- K2NiO2 in I4/mmm, -3.6% biaxial strain in the (001) plane: PW91 (remark: without LO-TO splitting) highest phonon wavenumber at q = 0 (without LO–TO splitting) 793 1/cm
- ordered Cd0.25Hg0.5Zn0.25Te in Pmm2: MACE-MPA-0+D3(BJ) (machine-learned potential) (remark: without LO-TO splitting) highest phonon wavenumber at q = 0 (without LO–TO splitting) 169 1/cm
- SrCaPI in Pmm2, under 3 GPa pressure: GGA-PBEsol (remark: without LO-TO splitting) highest phonon wavenumber at q = 0 (without LO–TO splitting) 337 1/cm
- CdInAlO4 in R3m: PBEsol+U (remark: without LO-TO splitting) highest phonon wavenumber at q = 0 (without LO–TO splitting) 667 1/cm